{"compound": "pristine Ag(111)", "system": "recoil ejection of Ag from the surface, kick along the outward normal to the Ag atom, which has 9 Ag-Ag bonds to the surface and is outermost, 0.86 nm² cell at 0 K", "method": "r2SCAN molecular dynamics", "remark": "this method missed its lab check on differences between elements' cohesive energies; from the kinematics of one elastic head-on hit from behind, so not a sputtering threshold", "kinematic minimum of the He ion energy for producing the threshold recoil [eV]": 26.7, "kinematic minimum of the Ne ion energy for producing the threshold recoil [eV]": 6.93, "kinematic minimum of the Ar ion energy for producing the threshold recoil [eV]": 4.67, "kinematic minimum of the Kr ion energy for producing the threshold recoil [eV]": 3.74, "kinematic minimum of the Xe ion energy for producing the threshold recoil [eV]": 3.72, "electron energy E_e required to produce the threshold recoil in a head-on elastic collision [keV]": 157}
{"compound": "bare α-quartz SiO2(0001), closed by siloxane bridges", "system": "recoil ejection of O from the surface, kick 25° from the outward normal at a random open azimuth to the O atom, which has 2 O-Si bonds to the surface and is outermost, 1.44 nm² cell at 0 K", "method": "r2SCAN molecular dynamics", "remark": "not checked against measurements; from the kinematics of one elastic head-on hit from behind, so not a sputtering threshold", "kinematic minimum of the He ion energy for producing the threshold recoil [eV]": 17.1, "kinematic minimum of the Ne ion energy for producing the threshold recoil [eV]": 11.1, "kinematic minimum of the Ar ion energy for producing the threshold recoil [eV]": 13.4, "kinematic minimum of the Kr ion energy for producing the threshold recoil [eV]": 20.4, "kinematic minimum of the Xe ion energy for producing the threshold recoil [eV]": 28.3, "electron energy E_e required to produce the threshold recoil in a head-on elastic collision [keV]": 74.6}
{"compound": "surface obtained by adding 2.8 O atoms per nm² to the bare (100) face of TiN", "system": "recoil ejection of O from the surface, outermost O coordinated to 1 Ti of the surface, kicked straight out along the normal, lateral cell area 0.71 nm², 0 K", "method": "r2SCAN molecular dynamics", "remark": "not checked against measurements; from the kinematics of one elastic head-on hit from behind, so not a sputtering threshold", "kinematic minimum of the He ion energy for producing the threshold recoil [eV]": 12.4, "kinematic minimum of the Ne ion energy for producing the threshold recoil [eV]": 8.04, "kinematic minimum of the Ar ion energy for producing the threshold recoil [eV]": 9.71, "kinematic minimum of the Kr ion energy for producing the threshold recoil [eV]": 14.7, "kinematic minimum of the Xe ion energy for producing the threshold recoil [eV]": 20.5, "electron energy E_e required to produce the threshold recoil in a head-on elastic collision [keV]": 54.9}
{"compound": "pristine W(110) after an uptake of 10.6 Cl atoms nm⁻²", "system": "recoil ejection of Cl from the surface, outermost Cl coordinated to 1 W of the surface, kicked straight out along the normal, lateral cell area 0.85 nm², 0 K", "method": "r2SCAN molecular dynamics", "remark": "this method missed its lab check on differences between elements' cohesive energies; the fragment may still share charge with the slab where its flight was stopped; from the kinematics of one elastic head-on hit from behind, so not a sputtering threshold", "kinematic minimum of the He ion energy for producing the threshold recoil [eV]": 9.85, "kinematic minimum of the Ne ion energy for producing the threshold recoil [eV]": 3.88, "kinematic minimum of the Ar ion energy for producing the threshold recoil [eV]": 3.60, "kinematic minimum of the Kr ion energy for producing the threshold recoil [eV]": 4.30, "kinematic minimum of the Xe ion energy for producing the threshold recoil [eV]": 5.36, "electron energy E_e required to produce the threshold recoil in a head-on elastic collision [keV]": 55.1}
{"compound": "pristine Ru(0001) after an uptake of 5.3 H atoms nm⁻²", "system": "recoil ejection of H from the surface, H recoil perpendicular to and away from the surface, outermost site, 3 H–Ru surface bonds, cell area 0.76 nm², 0 K", "method": "r2SCAN molecular dynamics", "remark": "this method missed its lab check on differences between elements' cohesive energies; from the kinematics of one elastic head-on hit from behind, so not a sputtering threshold", "kinematic minimum of the He ion energy for producing the threshold recoil [eV]": 4.61, "kinematic minimum of the Ne ion energy for producing the threshold recoil [eV]": 16.3, "kinematic minimum of the Ar ion energy for producing the threshold recoil [eV]": 30.8, "kinematic minimum of the Kr ion energy for producing the threshold recoil [eV]": 63.0, "kinematic minimum of the Xe ion energy for producing the threshold recoil [eV]": 97.9, "electron energy E_e required to produce the threshold recoil in a head-on elastic collision [keV]": 1.36}
{"compound": "slab of Si(100)-(2×1) with each dimer atom capped by one H and 6.8 caps per nm² subsequently exchanged for Cl", "system": "recoil ejection of Cl from the surface, outermost Cl coordinated to 1 Si of the surface, kicked straight out along the normal, lateral cell area 1.18 nm², 0 K", "method": "r2SCAN molecular dynamics", "remark": "this method missed its lab check on differences between elements' cohesive energies; from the kinematics of one elastic head-on hit from behind, so not a sputtering threshold", "kinematic minimum of the He ion energy for producing the threshold recoil [eV]": 13.8, "kinematic minimum of the Ne ion energy for producing the threshold recoil [eV]": 5.43, "kinematic minimum of the Ar ion energy for producing the threshold recoil [eV]": 5.04, "kinematic minimum of the Kr ion energy for producing the threshold recoil [eV]": 6.01, "kinematic minimum of the Xe ion energy for producing the threshold recoil [eV]": 7.50, "electron energy E_e required to produce the threshold recoil in a head-on elastic collision [keV]": 75.6}
{"compound": "initially bare monoclinic HfO2(-111), then modified (added HCl: 3.1 per nm²)", "system": "recoil ejection of Cl from the surface, outermost Cl coordinated to 1 Hf of the surface, kicked straight out along the normal, lateral cell area 1.31 nm², 0 K", "method": "r2SCAN molecular dynamics", "remark": "not checked against measurements; the fragment may still share charge with the slab where its flight was stopped; from the kinematics of one elastic head-on hit from behind, so not a sputtering threshold", "kinematic minimum of the He ion energy for producing the threshold recoil [eV]": 16.3, "kinematic minimum of the Ne ion energy for producing the threshold recoil [eV]": 6.44, "kinematic minimum of the Ar ion energy for producing the threshold recoil [eV]": 5.97, "kinematic minimum of the Kr ion energy for producing the threshold recoil [eV]": 7.12, "kinematic minimum of the Xe ion energy for producing the threshold recoil [eV]": 8.89, "electron energy E_e required to produce the threshold recoil in a head-on elastic collision [keV]": 88.5}